Calculated properties

Q: What does GGA-PBEsol give for perovskite BaZrO3 with 1 Y substituting for Zr and 1 H interstitial per 8 formula units (most favorable arrangement found, cell and ions relaxed, space group P1, pseudo-cubic axes with a ≤ b ≤ c, monodomain fixed-strain response at 0 K) (remark: the same calculation in r2SCAN+rVV10 missed its lab check; the cell is polar, so this may be a frozen ferroelectric's response)?
A: The static relative permittivity εr (lowest principal value) is 42.7, the intermediate principal static dielectric constant is 49.3 and the maximum principal static relative permittivity is 62.2.

Q: What does GGA-PBEsol give for (Na, Nb) co-substituted perovskite BaTiO3 (2 Na on Ba sites and 2 Nb on Ti sites per 8 formula units) (one quasi-random cell, stress-free, space group Cm, pseudocubic axes a ≤ b ≤ c, single domain at 0 K and fixed strain) (remark: the same calculation in r2SCAN+rVV10 missed its lab check; the cell is polar, so this may be a frozen ferroelectric's response)?
A: The static relative permittivity εr (lowest principal value) is 39.8, the intermediate principal static dielectric constant is 103 and the maximum principal static relative permittivity is 160.

Q: What does GGA-PBEsol give for perovskite SrZrO3 with 2 Ta for Zr and 1 Sr vacancy in 8 formula units (lowest arrangement found, stress-free, space group P1, pseudocubic axes a ≤ b ≤ c, single domain at 0 K and fixed strain) (remark: the same calculation in r2SCAN+rVV10 missed its lab check; the cell is polar, so this may be a frozen ferroelectric's response)?
A: The static relative permittivity εr (lowest principal value) is 39.6, the intermediate principal static dielectric constant is 47.5 and the maximum principal static relative permittivity is 50.3.

Q: What does GGA-PBEsol give for PbTiO3 in its perovskite form ((111) orientation, film under +2% biaxial strain, in Cm, with pseudocubic a ≤ b ≤ c, single domain, 0 K, constant-strain (clamped)) (remark: the same calculation in r2SCAN+rVV10 missed its lab check; the cell is polar, so this may be a frozen ferroelectric's response)?
A: The static relative permittivity εr (lowest principal value) is 25.8, the intermediate principal static dielectric constant is 146 and the maximum principal static relative permittivity is 299.

Task: estimate the DFT-LDA result for perovskite BaTiO3 with 2 Y for Ba and 2 Al for Ti in 8 formula units (one quasi-random cell, stress-free, space group Cm, pseudocubic axes a ≤ b ≤ c, single domain at 0 K and fixed strain) (remark: the same calculation in r2SCAN+rVV10 missed its lab check; the cell is polar, so this may be a frozen ferroelectric's response).
Answer: static relative permittivity εr (lowest principal value) 37.0, intermediate principal static dielectric constant 96.8 and maximum principal static relative permittivity 101

Task: estimate the r2SCAN+rVV10 with PBEsol's Born charges and ε∞ result for a perovskite BaZrO3 supercell of 8 formula units with 2 O replaced by N and another 1 O removed (lowest-energy config. found, stress = 0, SG Pm, pseudocubic a ≤ b ≤ c, single domain, 0 K, const. strain) (remark: this method missed its lab check; functionals disagree on whether it's polar).
Answer: static relative permittivity εr (lowest principal value) 38.9, intermediate principal static dielectric constant 39.6 and maximum principal static relative permittivity 40.9

Q: What does r2SCAN+rVV10 with PBEsol's Born charges and ε∞ give for anatase TiO2:Ga,V (1 Ga and 1 V at Ti sites, 16-formula-unit cell) (lowest-energy configuration in the search, zero-stress geometry, symmetry P1, a ≤ b along the parent anatase axes, single-domain crystal at constant strain, 0 K) (remark: this method missed its lab check; the cell is polar, so this may be a frozen ferroelectric's response)?
A: The static relative permittivity εr (lowest principal value) is 28.8, the intermediate principal static dielectric constant is 47.7 and the maximum principal static relative permittivity is 55.8.

Q: What does GGA-PBEsol give for perovskite CaTiO3 with 1 In for Ti and 1 Nb for Ti in 8 formula units (lowest arrangement found, stress-free, space group P1, pseudocubic axes a ≤ b ≤ c, single domain at 0 K and fixed strain) (remark: the same calculation in r2SCAN+rVV10 missed its lab check; the cell is polar, so this may be a frozen ferroelectric's response; r2SCAN+rVV10 overestimates undoped CaTiO3's permittivity)?
A: The static relative permittivity εr (lowest principal value) is 81.3, the intermediate principal static dielectric constant is 118 and the maximum principal static relative permittivity is 221.